Calculated properties

θ-tantalum nitride in P-6m2, uniaxially strained by +3.6% along [0001]; r2SCAN (remark: without LO-TO splitting); highest optical phonon frequency at Γ: 497 cm-1
CdZnTe2 in P3m1, -2.4% biaxial strain in the (0001) plane; PET-OMat-S (machine-learned potential) (remark: without LO-TO splitting); highest optical phonon frequency at Γ: 168 cm-1